## Al1 In1 O3 (space group #140)
PBEsol results
remark: doubtful
mean electronic relative permittivity: 5.274
long-wavelength refractive index (mean over directions): 2.296

## Al3 As2 Sb1 (space group #119), +1% biaxial strain parallel to (001)
PBE results
remark: doubtful
mean electronic relative permittivity: 10.69
long-wavelength refractive index (mean over directions): 3.270

## NaI (space group Fm-3m)
PBE results
mean electronic relative permittivity: 3.329
long-wavelength refractive index (mean over directions): 1.825
birefringence (extraordinary less ordinary index): 0.000
observed: electronic permittivity 2.91 (rock-salt, square of optical refractive index), refractive index 1.7745 (at 589 nm, 298 K)

## seifertite (SiO2) (space group #60)
LDA results
mean electronic relative permittivity: 3.539
long-wavelength refractive index (mean over directions): 1.881
observed: SiO2 (amorphous): electronic permittivity 2.098 (extrapolated from visible refractive index, refractive index dispersion); SiO2 (amorphous, fused quartz): refractive index 1.46 (visible)

## zinc-blende CaS
PBE results
mean electronic relative permittivity: 3.611
long-wavelength refractive index (mean over directions): 1.900
birefringence (extraordinary less ordinary index): 0.000

## chlorargyrite (AgCl)
LDA results
mean electronic relative permittivity: 5.859
observed: electronic permittivity 3.92 (298 K)

## Na2PdC2 (space group P-3m1), -1% biaxial strain in the (0001) plane
PBEsol results
remark: doubtful
mean electronic relative permittivity: 7.926
long-wavelength refractive index (mean over directions): 2.815

## Y3GaN4 (space group P3m1)
PBE results
remark: doubtful
mean electronic relative permittivity: 7.065
long-wavelength refractive index (mean over directions): 2.658